Simulation summary

La3Ru2Zn9 (C2/m, No. 12) by r2SCAN+rVV10 -> average DOS within approximately ±0.4 eV of the Fermi level 0.595 states/eV per atom
TlNbOBr4 (C2, No. 5), two-dimensional crystal, 1 layer by r2SCAN+rVV10 -> electron effective mass 0.64 m0